crystal & symmetry & theory & calculated minimum direct band gap [eV] \\
\hline
LiOH·H$_{2}$O & Cm, monoclinic & HSE06 & 6.86 \\